Calculated properties

* InTiO (Cmc2₁): r2SCAN E_f -1.83 eV/atom
* MnB₃ (P-6m2): r2SCAN E_f -0.17 eV/atom